Relaxed structures from a DFT study of Mo on Al's site near the interface of amorphous Al2O3 on amorphous InGaZnO4

They can include metastable forms and reference structures, such as a clean host or a free molecule. Learned potentials proposed many of the starting structures, and made any amorphous part.

A periodic cell (Al51Ga20In20MoO158Zn20, charge +1, net moment 2 μB), relaxed in r2SCAN:
270
Lattice="11 0 0 0 11 0 0 0 25.6374" pbc="T T T"
O 7.539 9.393 0.158
O 0.186 9.906 0.228
Ga 8.328 3.682 0.27
In 2.524 3.899 0.486
Zn 6.5 10.894 0.627
Zn 3.497 0.498 0.676
O 5.623 7.205 0.775
O 8.907 5.291 1.055
In 3.416 7.479 1.145
In 9.323 9.036 1.097
Ga 5.623 5.241 1.152
In 10.893 6.101 1.165
O 1.27 7.743 1.18
O 5.79 3.255 1.251
O 3.769 5.369 1.276
O 3.269 9.727 1.535
O 3.025 2.179 1.621
O 9.073 2.623 1.616
Zn 10.97 2.837 1.707
O 0.365 0.901 1.774
Zn 1.391 9.699 1.85
O 5.533 0.246 2.248
O 0.889 4.446 2.178
O 9.62 7.456 2.544
Ga 5.75 2.032 2.567
O 8.777 10.465 2.592
O 6.353 5.549 2.895
Zn 8.415 5.734 2.935
O 4.263 7.659 3.111
Ga 10.337 0.248 3.159
Ga 2.82 1.981 3.428
Zn 8.792 2.784 3.522
O 0.378 9.674 3.527
In 4.24 9.833 3.457
O 1.089 6.677 3.709
O 7.121 1.912 3.781
O 4.572 2.621 3.9
Zn 4.99 4.639 4.041
Ga 1.323 4.831 3.966
Ga 10.741 7.908 3.964
O 2.847 0.294 4.088
O 9.271 4.48 4.239
O 1.589 2.952 4.334
In 6.038 7.315 4.312
In 7.464 10.853 4.302
Zn 2.888 7.074 4.367
O 6.037 9.382 4.395
O 10.037 1.404 4.552
O 3.191 5.127 4.571
Zn 1.59 10.125 5.041
O 7.912 6.88 5.065
O 2.988 8.813 5.17
Ga 5.677 2.337 5.527
O 6.179 4.131 5.535
Zn 0.069 2.862 5.639
O 8.797 10.054 5.7
O 10.674 8.053 5.76
O 0.8 4.837 5.872
O 6.629 0.878 6.036
In 8.259 4.957 5.972
O 5.034 6.769 6.117
In 2.742 3.983 6.365
O 4.088 2.259 6.572
Zn 0.3 6.474 6.733
In 8.715 8.184 6.69
In 9.812 0.484 6.766
O 0.879 10.697 6.757
In 3.922 8.269 6.975
Zn 2.704 0.858 7.114
O 9.685 2.596 7.078
O 1.449 2.476 7.167
Zn 5.619 5.351 7.384
O 9.421 6.212 7.392
O 4.177 10.36 7.368
O 1.791 7.595 7.603
O 7.393 4.426 7.811
O 6.991 8.766 7.812
In 6.382 10.8 7.773
Ga 0.835 9.194 7.867
O 3.955 4.466 8.003
O 8.415 0.388 8.395
In 8.034 2.555 8.538
Ga 4.349 2.682 8.523
O 10.123 8.881 8.475
O 6.02 1.872 8.634
In 0.217 3.058 8.779
Zn 8.508 5.52 9.027
O 3.288 1.147 9.113
O 4.191 8.284 9.098
O 5.899 6.072 9.282
O 1.93 9.712 9.343
Ga 3.851 10.177 9.268
O 10.899 1.072 9.406
Zn 2.233 7.55 9.582
O 9.43 3.838 9.652
In 6.298 8.111 9.666
O 5.644 10.398 9.923
Zn 1.592 0.502 10.026
O 1.659 3.888 10.011
Ga 9.969 7.92 10.071
O 8.295 7.077 10.22
In 9.332 0.185 10.401
O 4.513 3.383 10.374
Ga 4.673 5.252 10.352
O 0.457 6.923 10.392
Zn 5.978 1.388 10.552
O 7.917 1.719 10.669
O 3.172 6.364 10.785
Ga 2.852 2.983 11.177
O 9.741 9.359 11.269
O 2.13 1.372 11.633
In 1.206 5.324 11.595
In 9.139 3.041 11.703
O 3.417 9.344 11.781
O 5.404 5.897 12.03
Zn 7.487 6.362 11.968
Ga 4.218 7.484 11.97
O 5.922 8.429 11.984
O 5.176 1.224 12.263
O 10.954 3.674 12.291
Zn 5.079 10.309 12.258
O 10.069 1.013 12.499
O 8.105 4.655 12.463
O 2.82 4.178 12.554
Ga 0.877 1.255 12.938
Ga 9.822 8.927 13.066
O 8.322 7.773 13.25
Ga 2.315 9.147 13.273
Zn 4.345 4.853 13.437
O 0.573 8.291 13.379
O 3.255 7.386 13.511
O 0.63 5.612 13.641
Ga 5.969 2.02 13.664
O 7.83 2.225 13.743
Ga 6.705 8.462 13.786
O 1.505 10.764 13.846
O 5.873 3.819 14.049
Al 0.055 4.014 14.078
Al 7.731 4.106 14.092
O 6.291 10.219 14.05
O 0.788 2.398 14.346
O 9.546 9.994 14.538
Al 0.697 7.008 14.611
In 9.344 1.111 14.735
O 9.423 3.858 14.87
O 7.458 5.622 15.075
O 3.119 9.279 15.088
O 4.141 5.737 15.337
Al 3.65 7.554 15.319
O 5.76 7.653 15.254
O 5.358 1.47 15.358
O 10.237 7.277 15.548
Al 1.931 10.479 15.579
O 3.076 3.423 15.749
Al 6.213 10.951 15.656
O 1.989 6.813 15.755
Al 5.829 5.782 15.864
Al 1.408 2.538 16.049
O 0.691 4.277 16.03
Al 8.691 6.531 16.015
Al 9.868 9.011 15.991
Al 2.474 5.079 16.058
O 7.863 0.358 16.189
O 2.242 1.018 16.276
Al 4.64 2.83 16.324
O 8.239 8.288 16.365
O 0.488 9.697 16.372
O 10.519 1.904 16.528
Al 9.808 3.618 16.677
O 5.753 4.179 16.786
O 5.573 9.786 16.816
Al 6.568 8.266 16.961
O 8.956 5.221 17.208
O 8.076 2.876 17.263
O 3.992 7.699 17.3
O 6.672 6.453 17.422
Al 7.296 4.416 17.62
Al 7.934 1.196 17.742
O 2.777 10.226 17.726
O 4.337 1.999 17.835
O 2.549 5.221 17.844
Al 4.218 9.345 17.859
O 1.569 2.623 18.033
Al 2.683 1.111 18.091
Al 1.037 9.62 18.077
Al 2.792 6.884 18.343
O 10.344 3.562 18.487
O 6.519 0.572 18.619
Al 10.889 1.812 18.562
Al 1.154 4.336 18.608
O 1.477 8.005 18.613
O 10.277 9.087 18.625
O 9.333 0.815 18.748
O 6.818 8.568 18.744
O 0.887 0.248 18.816
O 0.143 5.8 18.813
Al 9.504 5.106 19.228
Al 7.28 6.866 19.21
O 7.52 4.835 19.337
Al 10.817 7.454 19.33
Al 5.172 1.598 19.365
O 9.026 6.9 19.477
Al 9.495 10.3 19.644
O 4.582 9.394 19.67
O 3.429 1.028 19.817
Al 6.413 10.032 19.781
O 3.538 6.695 19.947
O 6.067 2.865 20.341
O 0.418 1.964 20.401
O 1.799 4.325 20.381
O 6.021 6.476 20.434
O 8.014 10.219 20.527
Al 0.932 0.274 20.691
Al 6.237 4.671 20.736
Al 4.849 7.83 20.823
O 2.15 9.947 20.834
O 5.629 0.426 20.857
O 9.86 4.705 20.937
Al 3.833 10.671 20.9
Al 3.059 5.395 21.014
O 0.524 7.301 21.043
O 10.492 10.296 21.071
Al 1.261 2.997 21.476
O 4.502 4.538 21.623
O 6.172 8.873 21.554
Al 6.669 1.748 21.681
Al 1.706 8.487 21.745
Al 0.219 5.665 21.877
O 3.49 8.121 22.052
O 8.31 2.362 22.18
Al 7.603 9.684 22.154
O 7.228 4.78 22.269
Al 8.953 4.148 22.378
O 0.926 0.557 22.509
O 2.663 2.469 22.467
O 2.246 5.908 22.515
O 3.839 0.047 22.685
O 0.411 3.928 22.67
Al 4.144 3.305 22.87
Al 10.575 10.297 22.889
O 7.146 0.24 23.017
O 5.549 2.22 23.029
O 9.93 5.995 23.048
O 9.06 9.082 22.974
Al 2.408 0.862 23.299
O 0.776 8.94 23.273
Al 3.4 6.984 23.42
Al 5.353 0.226 23.63
Al 6.566 5.626 23.653
O 5.081 6.561 23.729
Al 9.32 7.459 23.712
Al 8.502 1.546 23.789
O 7.621 7.023 23.998
O 9.929 0.527 24.164
O 9.292 3.618 24.18
Al 0.056 3.899 24.37
O 5.339 9.591 24.354
O 4.079 3.548 24.614
O 2.654 7.765 24.765
Mo 6.248 8.092 24.896
O 2.081 0.506 24.951
Al 0.949 8.387 25.048
O 7.446 2.083 25.11
Al 5.708 2.756 25.109
O 6.589 4.598 25.101
O 5.11 1 25.241
O 0.971 5.121 25.219
O 10.217 7.652 25.219
O 0.541 2.547 25.378
Al 0.37 0.726 25.521

A periodic cell (Al51Ga20In20MoO158Zn20, charge +3), relaxed in HSE06:
270
Lattice="11 0 0 0 11 0 0 0 25.6374" pbc="T T T"
O 7.55 9.156 0.002
O 0.226 9.865 0.093
Ga 8.376 3.84 0.188
In 2.583 3.828 0.473
O 5.79 7.114 0.597
Zn 3.762 0.289 0.67
In 9.415 8.934 0.948
O 5.702 3.146 1.114
Ga 5.62 5.089 1.096
O 8.972 5.334 1.09
In 3.374 7.447 1.112
O 1.235 7.698 1.143
Zn 7.949 1.125 1.237
O 3.802 5.383 1.174
In 10.954 6.038 1.194
O 9.129 2.7 1.539
O 3.172 9.577 1.55
O 0.363 0.853 1.694
O 3.113 2.167 1.712
Zn 0.047 2.794 1.671
Zn 1.328 9.686 1.785
O 0.94 4.389 2.191
O 8.747 10.553 2.162
O 5.197 0.159 2.252
Ga 5.376 1.938 2.42
O 9.549 7.511 2.512
O 6.303 5.484 2.821
Zn 8.362 5.786 2.947
Ga 10.285 0.189 3.028
O 7.175 1.659 3.084
O 4.233 7.58 3.057
Ga 2.708 1.955 3.493
Zn 8.691 2.797 3.521
O 0.28 9.657 3.455
In 4.088 9.796 3.459
O 0.995 6.638 3.656
O 4.521 2.585 3.941
Ga 10.678 7.899 3.92
Zn 4.967 4.593 4.009
Ga 1.308 4.803 3.98
O 2.699 0.269 4.122
In 7.216 10.811 4.07
O 9.2 4.467 4.202
O 9.925 1.37 4.341
Zn 2.819 7.029 4.282
In 5.932 7.261 4.288
O 1.487 2.942 4.422
O 5.899 9.316 4.386
O 3.164 5.096 4.574
O 7.814 6.799 4.964
O 2.862 8.76 5.104
Zn 1.462 10.091 5.052
O 8.64 10.025 5.372
O 6.184 4.056 5.467
Ga 5.466 2.367 5.607
O 10.56 8.121 5.705
O 6.522 0.92 5.789
Zn 0.01 3.071 5.782
O 0.809 4.962 5.894
In 8.213 4.874 5.963
O 4.972 6.802 6.129
In 9.617 0.57 6.336
In 2.687 4.088 6.46
In 8.561 8.176 6.48
O 3.936 2.304 6.635
O 9.377 2.675 6.722
Zn 0.223 6.592 6.746
O 0.73 10.785 6.727
In 3.818 8.317 6.911
Zn 2.519 0.97 7.18
O 1.31 2.634 7.297
O 9.332 6.295 7.319
O 4.127 10.415 7.25
Zn 5.593 5.465 7.457
O 1.668 7.742 7.62
In 6.335 10.835 7.576
O 7.013 8.829 7.739
O 7.331 4.485 7.816
Ga 0.768 9.36 7.945
O 3.971 4.496 8.017
O 8.417 0.443 8.067
In 8.05 2.584 8.448
O 6.039 1.878 8.557
Ga 4.368 2.726 8.591
O 10.099 9.096 8.684
Zn 8.512 5.556 8.988
O 4.154 8.355 9.004
O 3.283 1.186 9.121
In 0.292 3.092 9.051
Ga 3.868 10.257 9.137
O 5.882 6.172 9.325
O 1.955 9.814 9.345
O 10.963 1.141 9.646
O 9.412 3.804 9.569
Zn 2.251 7.636 9.588
In 6.268 8.197 9.617
O 5.689 10.395 9.731
In 9.361 10.919 9.909
O 1.788 3.956 10.094
Zn 1.66 0.503 10.228
O 8.322 7.084 10.217
Ga 9.988 7.92 10.169
O 4.571 3.448 10.391
Ga 4.707 5.318 10.429
O 0.5 6.953 10.427
Zn 6.144 1.226 10.502
O 8.085 1.509 10.526
O 3.22 6.468 10.809
Ga 2.952 3.027 11.263
O 9.759 9.404 11.31
In 9.147 2.846 11.723
In 1.302 5.399 11.652
O 2.207 1.443 11.773
O 3.375 9.391 11.895
Zn 7.553 6.292 11.956
Ga 4.231 7.556 12.023
O 5.888 8.531 11.966
O 5.454 5.973 12.073
O 5.292 1.237 12.214
O 10.901 3.799 12.166
O 8.118 4.54 12.416
Zn 4.993 10.364 12.427
O 2.912 4.277 12.564
O 10.153 1.181 12.808
Ga 0.969 1.308 13.107
Ga 9.814 8.922 13.082
O 8.31 7.759 13.218
Ga 2.282 9.132 13.366
Zn 4.417 4.922 13.48
O 0.566 8.252 13.454
O 3.266 7.385 13.566
Ga 5.981 2.05 13.673
O 7.832 2.222 13.785
O 0.756 5.556 13.757
Ga 6.705 8.466 13.751
Al 0 4.004 13.92
O 1.492 10.762 13.948
O 5.905 3.839 14.062
Al 7.767 4.096 14.086
O 6.264 10.209 14.094
O 0.978 2.616 14.371
O 9.527 9.949 14.556
Al 0.727 6.972 14.699
In 9.326 1.068 14.778
O 9.486 3.914 14.873
O 7.486 5.607 15.087
O 5.774 7.658 15.249
O 3.083 9.25 15.172
O 5.362 1.478 15.361
O 4.166 5.731 15.375
Al 3.685 7.543 15.356
O 10.252 7.231 15.598
Al 1.905 10.455 15.669
Al 6.214 10.967 15.682
O 3.097 3.391 15.813
Al 5.861 5.758 15.881
O 2.019 6.788 15.872
Al 9.871 8.971 15.979
Al 1.408 2.53 16.121
Al 2.522 5.032 16.092
Al 8.697 6.497 16.061
O 7.865 0.331 16.225
O 2.236 0.995 16.338
Al 4.655 2.809 16.375
O 0.721 4.252 16.408
O 8.262 8.261 16.378
O 10.502 1.871 16.464
O 0.449 9.688 16.453
Al 9.849 3.59 16.692
O 5.774 4.162 16.808
O 5.572 9.802 16.847
Al 6.579 8.269 16.926
O 8.096 2.854 17.28
O 8.946 5.181 17.254
O 4.013 7.698 17.323
O 6.675 6.474 17.418
Al 7.302 4.373 17.653
Al 8.009 1.186 17.756
O 2.779 10.208 17.822
O 4.36 1.968 17.884
O 2.634 5.16 17.864
Al 4.222 9.334 17.862
O 1.557 2.539 18.127
Al 2.698 1.088 18.151
Al 2.689 6.86 18.186
Al 0.995 9.623 18.16
Al 1.118 4.312 18.427
O 10.309 3.495 18.535
O 6.571 0.611 18.633
O 1.44 7.989 18.585
Al 10.905 1.789 18.739
O 6.86 8.608 18.703
O 0.153 5.784 18.77
O 10.284 9.086 18.782
O 0.89 0.225 18.919
O 9.318 0.761 18.867
Al 9.53 5.089 19.204
Al 7.289 6.888 19.184
Al 10.812 7.421 19.331
Al 5.199 1.609 19.422
O 7.426 4.879 19.356
O 9.028 6.867 19.453
Al 6.488 10.123 19.648
O 3.419 6.644 19.83
O 4.699 9.329 19.768
Al 9.456 10.243 19.793
O 3.494 0.977 19.866
O 1.753 4.293 20.341
O 6.06 2.865 20.398
O 0.426 1.909 20.527
O 6.028 6.647 20.476
Al 4.603 7.677 20.593
O 7.931 9.903 20.663
Al 0.96 0.228 20.784
Al 6.225 4.702 20.762
O 2.182 9.881 20.839
O 5.724 0.368 20.894
O 9.885 4.708 20.907
Al 2.992 5.355 20.927
Al 3.877 10.628 20.939
O 0.526 7.267 21.028
O 10.447 10.378 21.207
Al 1.334 2.987 21.482
O 4.486 4.624 21.562
Al 1.73 8.414 21.734
Al 6.699 1.808 21.788
Al 0.229 5.626 21.828
O 3.56 8.06 22.001
O 8.372 2.484 22.164
O 7.251 4.896 22.25
Al 8.964 4.239 22.349
O 2.77 2.428 22.434
Al 7.771 9.838 22.421
O 2.257 5.915 22.453
O 1.093 0.459 22.598
O 0.486 3.936 22.664
O 3.955 10.912 22.717
Al 4.182 3.389 22.849
O 9.899 5.952 23
Al 10.697 10.284 22.996
O 7.298 0.448 23.053
O 5.718 2.579 23.059
O 9.202 9.111 23.122
O 6.279 9.181 23.053
O 0.854 8.857 23.254
Al 2.589 0.842 23.358
Al 3.44 6.917 23.381
Al 6.599 5.658 23.677
Al 9.321 7.417 23.699
Al 5.422 10.71 23.727
Al 8.62 1.669 23.76
O 5.128 6.599 23.756
O 7.614 7.061 24.04
O 10.017 0.601 24.176
O 9.357 3.613 24.177
Al 0.134 3.882 24.354
O 4.062 3.563 24.595
O 2.667 7.647 24.737
Mo 6.241 8.213 24.934
O 2.228 0.504 25.012
O 5.132 0.902 25.002
Al 5.697 2.605 24.956
Al 0.986 8.29 24.998
O 4.911 9.35 24.981
O 6.687 4.619 25.119
O 7.557 2.075 25.181
O 1.007 5.09 25.244
O 10.258 7.561 25.178
O 0.653 2.54 25.359
Al 0.498 0.717 25.463

A periodic cell (Al51Ga20In20MoO158Zn20, charge +2, net moment 1 μB), relaxed in HSE06:
270
Lattice="11 0 0 0 11 0 0 0 25.6374" pbc="T T T"
O 7.565 9.19 0.134
O 0.236 9.879 0.148
Ga 8.398 3.895 0.193
In 2.63 3.871 0.486
O 5.736 7.077 0.625
Zn 3.632 0.41 0.721
In 3.574 7.595 0.976
In 9.44 8.973 0.98
O 5.695 3.14 1.103
Ga 5.632 5.17 1.071
O 9.037 5.371 1.117
O 1.346 7.738 1.148
Zn 8.023 1.159 1.223
O 3.799 5.408 1.221
In 0.032 6.086 1.209
O 9.167 2.749 1.523
O 0.364 0.896 1.721
O 3.117 2.129 1.72
Zn 0.085 2.834 1.656
O 3.186 9.745 1.651
Zn 1.339 9.64 1.828
O 0.976 4.413 2.2
O 8.777 10.61 2.206
Ga 5.495 1.957 2.448
O 5.407 0.145 2.517
O 9.564 7.561 2.529
O 6.33 5.496 2.833
Zn 8.384 5.822 2.936
O 4.255 7.662 3.034
Ga 10.304 0.243 3.075
O 7.271 1.753 3.111
Ga 2.771 1.963 3.517
Zn 8.763 2.864 3.508
O 0.29 9.697 3.493
In 4.108 9.827 3.556
O 0.955 6.657 3.654
O 4.569 2.628 3.924
Ga 10.664 7.939 3.949
Zn 4.958 4.632 3.971
Ga 1.316 4.829 3.99
In 7.148 10.828 4.022
O 9.243 4.512 4.241
Zn 2.802 7.065 4.153
O 2.767 0.331 4.284
In 5.929 7.276 4.277
O 10.014 1.448 4.401
O 1.556 2.975 4.411
O 3.167 5.148 4.568
O 5.879 9.314 4.581
O 7.832 6.847 4.939
O 2.829 8.743 5.106
Zn 1.465 10.108 5.072
O 8.64 10.061 5.32
O 6.184 4.126 5.463
Ga 5.518 2.419 5.592
Zn 0.053 2.999 5.721
O 10.549 8.138 5.735
O 6.566 0.97 5.79
O 0.805 4.95 5.9
In 8.2 4.958 5.952
O 4.998 6.79 6.13
In 9.621 0.55 6.361
In 2.705 4.103 6.441
In 8.543 8.221 6.461
O 3.996 2.335 6.623
Zn 0.206 6.58 6.742
O 0.709 10.767 6.739
O 9.569 2.615 6.917
In 3.819 8.291 6.884
Zn 2.595 0.952 7.096
O 1.391 2.595 7.238
O 4.114 10.407 7.231
O 9.306 6.32 7.325
Zn 5.597 5.437 7.434
In 6.313 10.835 7.542
O 1.653 7.722 7.622
O 7.002 8.834 7.732
O 7.35 4.454 7.792
Ga 0.758 9.342 7.941
O 3.964 4.506 8.027
O 8.377 0.411 8.069
In 8.042 2.562 8.465
O 6.03 1.87 8.57
Ga 4.358 2.718 8.577
O 10.088 9.088 8.689
In 0.225 3.053 8.898
Zn 8.498 5.542 8.989
O 4.147 8.339 8.975
O 3.282 1.171 9.098
Ga 3.852 10.242 9.123
O 5.888 6.15 9.309
O 1.947 9.799 9.342
O 10.929 1.135 9.624
O 9.393 3.804 9.595
Zn 2.235 7.622 9.575
In 6.254 8.184 9.596
O 5.668 10.376 9.723
In 9.34 10.901 9.903
O 1.689 3.917 10.047
Zn 1.639 0.52 10.173
O 8.301 7.076 10.216
Ga 9.966 7.911 10.168
O 4.524 3.438 10.377
Ga 4.68 5.305 10.391
O 0.476 6.945 10.429
Zn 6.128 1.202 10.495
O 8.072 1.493 10.53
O 3.201 6.453 10.785
Ga 2.882 3.023 11.208
O 9.74 9.393 11.312
In 1.244 5.365 11.626
O 2.182 1.427 11.747
In 9.156 2.843 11.697
Zn 7.527 6.272 11.946
O 3.364 9.364 11.886
O 5.429 5.947 12.048
Ga 4.213 7.531 12.01
O 5.873 8.506 11.961
O 5.283 1.213 12.21
O 10.892 3.778 12.201
O 8.11 4.525 12.409
Zn 4.979 10.341 12.412
O 2.868 4.263 12.525
O 10.135 1.164 12.806
Ga 0.953 1.289 13.089
Ga 9.798 8.912 13.083
O 8.297 7.745 13.213
Zn 4.382 4.891 13.447
Ga 2.269 9.111 13.356
O 0.549 8.239 13.457
O 3.252 7.363 13.556
Ga 5.961 2.037 13.666
Ga 6.691 8.451 13.742
O 7.809 2.205 13.791
O 0.744 5.543 13.76
O 1.489 10.746 13.935
O 5.885 3.83 14.044
Al 0.003 3.986 13.954
Al 7.756 4.074 14.075
O 6.254 10.193 14.085
O 0.964 2.575 14.377
O 9.517 9.941 14.558
Al 0.71 6.958 14.701
In 9.312 1.065 14.777
O 9.47 3.871 14.877
O 7.482 5.589 15.071
O 5.76 7.636 15.235
O 3.074 9.231 15.159
Al 3.676 7.524 15.345
O 5.347 1.464 15.357
O 4.153 5.71 15.357
O 10.235 7.218 15.603
Al 1.902 10.441 15.658
Al 6.202 10.952 15.672
O 3.095 3.373 15.803
Al 5.852 5.729 15.858
O 2.009 6.775 15.869
Al 9.86 8.961 15.98
Al 1.412 2.512 16.122
Al 2.51 5.014 16.075
Al 8.673 6.489 16.065
O 7.849 0.325 16.223
O 2.243 0.978 16.331
Al 4.648 2.789 16.382
O 0.71 4.237 16.368
O 8.243 8.257 16.366
O 0.445 9.674 16.441
O 10.493 1.851 16.497
Al 9.838 3.578 16.695
O 5.771 4.143 16.798
O 5.554 9.786 16.827
Al 6.558 8.252 16.911
O 8.938 5.165 17.245
O 8.086 2.836 17.3
O 4.007 7.679 17.31
O 6.678 6.453 17.395
Al 7.295 4.361 17.656
Al 7.987 1.163 17.765
O 2.625 5.139 17.843
O 2.777 10.195 17.814
O 4.368 1.956 17.897
Al 4.216 9.314 17.86
O 1.556 2.532 18.099
Al 2.696 1.076 18.152
Al 2.675 6.841 18.167
Al 0.992 9.616 18.15
Al 1.119 4.297 18.436
O 10.31 3.498 18.527
O 6.559 0.576 18.647
O 1.443 7.986 18.577
Al 10.882 1.772 18.69
O 0.163 5.787 18.748
O 6.826 8.589 18.683
O 10.282 9.08 18.774
O 0.886 0.225 18.887
O 9.297 0.728 18.867
Al 9.54 5.097 19.196
Al 7.278 6.88 19.178
Al 10.817 7.419 19.329
O 7.424 4.877 19.355
O 9.024 6.87 19.418
Al 5.203 1.583 19.452
Al 6.459 10.09 19.666
O 3.412 6.603 19.806
O 4.668 9.305 19.756
Al 9.414 10.204 19.798
O 3.482 0.976 19.871
O 1.757 4.255 20.307
O 6.104 2.829 20.412
O 0.398 1.915 20.478
O 6.013 6.643 20.461
Al 4.574 7.652 20.571
O 7.897 9.809 20.668
Al 0.921 0.234 20.75
Al 6.244 4.685 20.777
O 2.156 9.9 20.826
O 5.69 0.32 20.909
O 9.925 4.775 20.9
Al 3.008 5.299 20.894
Al 3.864 10.626 20.946
O 0.529 7.296 21.03
O 10.421 10.366 21.194
Al 1.301 2.972 21.464
O 4.497 4.569 21.532
Al 1.711 8.454 21.745
Al 6.786 1.81 21.816
Al 0.282 5.649 21.842
O 3.536 8.057 21.978
O 8.424 2.635 22.165
O 7.262 4.949 22.248
O 2.763 2.442 22.412
Al 8.998 4.336 22.355
O 2.252 5.875 22.402
Al 7.757 9.883 22.445
O 1.027 0.526 22.548
O 0.482 3.929 22.661
O 3.834 10.879 22.737
Al 4.209 3.354 22.845
O 7.611 0.543 22.878
O 9.945 5.975 23.011
Al 10.661 10.321 22.994
O 5.737 2.524 23.074
O 9.186 9.125 23.149
O 6.251 9.344 23.191
Al 2.506 0.885 23.328
Al 3.437 6.882 23.345
O 0.844 8.923 23.263
Al 8.699 1.741 23.733
Al 6.606 5.669 23.699
O 5.11 6.542 23.684
Al 9.344 7.431 23.721
Al 5.048 10.485 23.949
O 7.662 7.029 24.05
O 10.066 0.635 24.222
O 9.396 3.644 24.219
Al 0.17 3.894 24.366
O 4.073 3.512 24.593
O 2.604 7.58 24.671
Mo 6.338 8.252 24.947
O 2.19 0.487 24.973
Al 5.716 2.54 24.964
Al 1 8.314 25.003
O 5.092 0.834 25.073
O 6.723 4.619 25.129
O 4.712 9.149 25.096
O 7.577 2.058 25.164
O 10.293 7.582 25.199
O 1.036 5.103 25.25
O 0.71 2.555 25.368
Al 0.487 0.729 25.494
